a-Al2O3 with a surface OH coverage of 7.2 per nm², reaction C5H15N2Si* + H* → CH4 + C4H12N2Si* at a full inhibitor layer of tris(dimethylamino)(methyl)silane (bound by SiMe(NMe2)3 + H* → SiC5H15N2* + C2H7N; 1.8 per nm²), cell footprint 1.11 nm² / HSE06-D3(BJ)//r2SCAN+rVV10 (remark: r2SCAN+rVV10 missed its lab check on layers' densities and losses; one patch of a glass that a learned potential made; the slab has a lower form) / activation energy (E_act) 1.74 eV / E_rxn, adsorbed final state -0.35 eV / E_rxn, separated final state -0.13 eV / by-product desorption energy 0.22 eV
a-HfO2 with a surface OH coverage of 6.7 per nm², reaction C5H13O3Si* + H2 → C5H14O3Si + H* at a full inhibitor layer of trimethoxy(propyl)silane (bound by Si(nPr)(OMe)3 + H* → SiC5H13O2* + CH4O; 2.5 per nm²), cell footprint 1.19 nm² / HSE06-D3(BJ)//r2SCAN+rVV10 (remark: r2SCAN+rVV10 missed its lab check on layers' densities and losses; a higher saddle may lie on the way; an approximate top, which may be no true saddle; an unconfirmed saddle; one patch of a glass that a learned potential made; the reference surface relaxed to a lower form; the saddle may be that of another motion) / reaction barrier from the adsorbed state 1.56 eV / apparent activation energy relative to the separated reactants 1.50 eV
H/Si(001)-(2×1), H-covered everywhere but the reaction site, reaction BH3(g) → BH2* + H* (dissociative adsorption; BH2 goes to the Ge atom and H to the Si atom) at the two atoms of one dimer (bare Si and bare Ge), cell cross-section 2.36 nm² parallel to the surface / r2SCAN+rVV10 (remark: this method missed its lab check on barriers) / energy barrier measured from the adsorbed state 0.07 eV / TS energy vs. separated reactants -1.94 eV
fluorinated anatase TiO2(101) at 10.3 F/nm², ligand transfer F* + SiCl4 → Cl* + SiFCl3, which hands Cl to a top Ti atom (originally bonded to 4 O and 2 F), simulation cell with a 1.16 nm² cross-section parallel to the surface / RPBE//r2SCAN+rVV10 (remark: r2SCAN+rVV10 missed its lab check on barriers) / energy barrier from the adsorbed state 1.88 eV / ETS relative to the separated reactants 2.13 eV / reverse activation energy from the adsorbed products 1.98 eV / overall activation energy with desorption included, taken as the largest climb from any state to a later one 2.13 eV
amorphous Al2SiO5, reaction Si-O + NH3 → Si-NH2 + H-O of one molecule with one Si-O bond, at one 1.66 Å bond picked as typical, with the attacked Si bonded to 4 O, and the leaving O to 1 Si and 2 Al at angles of 106° and 116° to the bond / rev-vdW-DF2 on r2SCAN+rVV10 geometries (remark: barely checked against measurements; a learned potential made the glass; other bonds change too; probably about 0.2 eV too low, to judge by coupled cluster on molecules; the search is unsure in glasses with a metal; includes the molecule's move from another atom, where it may react more easily; the attacked bond doesn't fully break) / E_act with respect to the molecule's most favorable state next to the bond 2.66 eV
α-cristobalite SiO2(101) terminated by 4.9 non-geminal single silanol groups per nm², reaction O-Si(nPr)Cl2* + H2O → O-Si(nPr)Cl(OH)* + HCl (co-reactant's ligand exchange; following O-H* + Si(nPr)Cl3 → O-Si(nPr)Cl2* + HCl; the grafted Si is bonded to one O of the surface), cell cross-section 1.63 nm² parallel to the surface / rev-vdW-DF2//r2SCAN+rVV10 (remark: r2SCAN+rVV10 missed its lab check on barriers) / energy barrier measured from the adsorbed state 0.66 eV / TS energy vs. separated reactants 0.12 eV / reverse activation energy from the adsorbed products 0.85 eV / overall reaction barrier, maximum energy rise from any state to a subsequent state, including product desorption 0.66 eV
amorphous Si3N4 with surface densities of 4.3 NH2 and 4.3 NH per nm², reaction NH2* + iPrOH → OiPr* + NH3 (iPrOH = isopropanol), cell footprint 1.16 nm² / r2SCAN+rVV10 (remark: this method missed its lab check on barriers; its edge-sharing tetrahedra may be unusually reactive; one patch of a glass that a learned potential made; the slab has a lower form) / reaction barrier from the adsorbed state 1.63 eV / apparent activation energy relative to the separated reactants 0.71 eV
clean Mo(110) surface, reaction IiPr → C9H15N2* + H* (by C-H scission; IiPr = 1,3-diisopropylimidazol-2-ylidene), cell footprint 1.12 nm² / optB88-vdW//r2SCAN+rVV10 (remark: r2SCAN+rVV10 missed its lab check on barriers) / reaction barrier from the adsorbed state 0.80 eV / apparent activation energy relative to the separated reactants -2.63 eV
clean strained-Ge (001) surface (2×1, −1.5% in-plane strain), reaction SiHCl3(g) → SiHCl2* + Cl* (dissociative adsorption; the two halves go to the two atoms of one dimer) at whichever two nearby dimer atoms give the lowest path (bare Ge and bare Ge), cell cross-section 2.48 nm² parallel to the surface / RPBE//r2SCAN+rVV10 (remark: r2SCAN+rVV10 missed its lab check on barriers) / energy barrier measured from the adsorbed state 0.55 eV / TS energy vs. separated reactants 0.72 eV / reverse barrier 1.33 eV / energetic span of the reaction path (largest rise from any state to a later one) 0.72 eV
Si(111) capped by a monolayer of H, one on each topmost Si, etch step (*Si)SiF3 + H2O(g) → *SiH + SiF3(OH)(g) (H2O breaking the last Si-Si back bond), simulation cell with a 1.15 nm² cross-section parallel to the surface / ωB97M-V//r2SCAN+rVV10 with a CCSD(T) cluster correction (remark: r2SCAN+rVV10 missed its lab check on barriers) / energy barrier from the adsorbed state 1.75 eV / ETS relative to the separated reactants 1.56 eV / reverse activation energy from the adsorbed products 2.69 eV / overall activation energy with desorption included, taken as the largest climb from any state to a later one 1.75 eV
a-InGaZnO4 surface, no adsorbates, etch step *In + *OH + HBr(g) → *In-Br + H2O(g) (HBr turning OH into H2O, with its Br going to In; once the site has reacted with 1 HBr), simulation cell with a 1.16 nm² cross-section parallel to the surface / ωB97M-V//r2SCAN+rVV10 (remark: not checked against measurements; one patch of a glass that a learned potential made; the reference surface relaxed to a lower form) / energy barrier from the adsorbed state 0.45 eV / ETS relative to the separated reactants -0.11 eV
Ir(111) clean surface, reaction Me* + H* → CH4 (ligand's removal by adsorbed hydrogen; following CH4 → Me* + H*), cell cross-section 1.02 nm² parallel to the surface / r2SCAN+rVV10 (remark: not checked against measurements) / forward reaction barrier, Ea,fwd 0.68 eV / reverse activation energy from the adsorbed products 0.61 eV